AlH(CH<sub>3</sub>)* on γ-TiAl(110) with Al termination / rev-vdW-DF2 / shortest bond from adsorbate Al to surface Al: 2.61 Å / nearest-neighbour Al_ads–Ti_surf distance: 2.66 Å / nearest-neighbour H_ads–Al_surf distance: 1.72 Å / Al–C bond length in the adsorbate: 1.97 Å / C–H bond length in the adsorbate: 1.10 Å / Al–H bond length in the adsorbate: 1.83 Å
Al(CH<sub>3</sub>)<sub>2</sub>Br adsorbate on the Al/Sc-terminated Al<sub>3</sub>Sc(111) facet / rev-vdW-DF2 (remark: some starts fell apart, so it may be short-lived) / shortest bond from adsorbate Al to surface Al: 2.94 Å / nearest-neighbour Al_ads–Sc_surf distance: 3.26 Å / nearest-neighbour Br_ads–Sc_surf distance: 2.71 Å / Al–Br bond length in the adsorbate: 2.47 Å / Al–C bond length in the adsorbate: 1.98 Å
AlH<sub>3</sub>F adsorbate on RuAl(100), Al-terminated / rev-vdW-DF2 / shortest bond from adsorbate Al to surface Al: 2.60 Å / nearest-neighbour Al_ads–Ru_surf distance: 2.62 Å / nearest-neighbour F_ads–Al_surf distance: 1.88 Å / nearest-neighbour H_ads–Al_surf distance: 1.81 Å / Al–F bond length in the adsorbate: 1.87 Å / longest Al-H bond length in the adsorbate: 1.75 Å
AlH(CH<sub>3</sub>)Cl adsorbate on Al<sub>3</sub>Ti(110), Al-terminated / rev-vdW-DF2 (remark: some starts fell apart, so it may be short-lived) / shortest bond from adsorbate Al to surface Al: 2.70 Å / nearest-neighbour Al_ads–Ti_surf distance: 2.79 Å / nearest-neighbour Cl_ads–Al_surf distance: 2.38 Å / nearest-neighbour H_ads–Al_surf distance: 1.74 Å / Al–C bond length in the adsorbate: 1.98 Å / C–H bond length in the adsorbate: 1.10 Å
Al(N(CH3)2)(dmap) adsorbed on Al-terminated θ-CuAl2(001), dmap: 1-dimethylamino-2-propoxide / rev-vdW-DF2 / shortest bond from adsorbate Al to surface Al: 2.61 Å / nearest-neighbour Al_ads–Cu_surf distance: 2.71 Å / nearest-neighbour O_ads–Al_surf distance: 1.92 Å / nearest-neighbour N_ads–Al_surf distance: 2.09 Å / longest C–C bond in the adsorbed species: 1.53 Å / Al–O bond length in the adsorbate: 1.89 Å
Al(CH<sub>3</sub>O)(CH<sub>3</sub>)<sub>2</sub> adsorbate on Al<sub>3</sub>Ta(110), Al-terminated / rev-vdW-DF2 / shortest bond from adsorbate Al to surface Al: 2.71 Å / nearest-neighbour Al_ads–Ta_surf distance: 2.79 Å / nearest-neighbour C_ads–Al_surf distance: 2.17 Å / nearest-neighbour O_ads–Al_surf distance: 1.90 Å / longest Al-C bond length in the adsorbate: 2.30 Å / Al–O bond length in the adsorbate: 1.88 Å